Computed values

PBEsol ΔSCF on r2SCAN+rVV10 geometries predicts that a surface Hf atom (bonded to 6 O, and to O of the adsorbate; 1.6 Å below the adsorbate-free surface's top heavy atom) beside reacted CO2 (turned into CH2NO2 (with NH2 from the slab, on Hf)) on aminated monoclinic HfO2(001) with 3.8 × 10¹⁴ cm⁻² bridging NH2 and 3.8 × 10¹⁴ cm⁻² bridging OH (coverage 0.95 per nm²) (remark: its lab check passed, but had no case like this; the surface is metastable, as it has a lower form; its calibration, in a metal, may not carry over; other products may be lower; less sure for a transition metal in a compound) has a Hf 4f7/2 core-level binding energy (CLBE, from the surface's pre-adsorption vacuum level, aligned to one measured peak) of 20.69 eV.